{"formula": "amorphous In-Ga-Zn oxide (In:Ga:Zn = 2:1:3)", "case": "O atom (bonded to 3 In and 1 Ga at 1.91 to 2.34 Å), defect-free, quenched sample 7", "xc": "r2SCAN with semicore states", "remark": "such values missed their lab check; a learned potential made the glass", "quadrupole coupling C_Q of ¹⁷O [MHz]": 1.79}
{"formula": "amorphous InGaO_x (In/Ga = 1/2)", "case": "O atom (bonded to 1 In and 2 Ga; 3.92 Å from the defect) at interstitial H (charge +1; as a hydroxyl; nearest metals Ga at 2.4 Å, In at 2.8 Å, Ga at 2.8 Å, In at 3.0 Å and Ga at 3.1 Å)", "xc": "LAK on r2SCAN geometries", "remark": "such values missed their lab check; a learned potential made the glass", "quadrupole coupling C_Q of ¹⁷O [MHz]": 4.38}